Computed values

Sc4NS2 in Cmmm; r2SCAN; bare plasma frequency ωpl: 3.01 eV; root-mean-square Fermi velocity: 3.88 ×10⁵ m/s; λ × ρ0: 23.7 ×10⁻¹⁶ Ω m²; minimum plasma frequency: 1.93 eV; largest principal plasma frequency: 3.97 eV; ρλ product along the best axis: 14.6 ×10⁻¹⁶ Ω m²